First-principles data

formula, system, method, remark, thermodynamic charge transition level ε(+4/+2) referenced to the Al0.25Ga0.75N valence band maximum [eV], thermodynamic charge transition level ε(+2/+1) referenced to the Al0.25Ga0.75N valence band maximum [eV], thermodynamic charge transition level ε(+1/0) referenced to the Al0.25Ga0.75N valence band maximum [eV]
H-decorated V_N near the interface between Si3N4 and the polar Al0.25Ga0.75N surfaces, "1.4 Å into the Al0.25Ga0.75N from interface 1, the metal face, (0001), of Al0.25Ga0.75N against Si3N4", HSE, one site in one model; the passivant doesn't stay bonded at the defect; its depth differs with its charge; this method missed its lab check, 0.32, 2.80, 2.80